First-principles data

When La₃Ir₂Pd₂Ge₄ (Immm) is calculated with DFT-r2SCAN, the occupation n_4d per Pd atom is 9.2, the occupied Pd 4d band center relative to the Fermi level is -3.45 eV, the occupation n_4s per Ge atom is 1.3, the occupied Ge 4s band center relative to the Fermi level is -9.05 eV, the occupation n_4p per Ge atom is 2.9 and the occupied Ge 4p band center relative to the Fermi level is -3.14 eV.
When ScCoNi2C (P4/mmm) is calculated with DFT-r2SCAN, the occupation n_2p per C atom is 3.7 and the occupied C 2p band center relative to the Fermi level is -5.48 eV.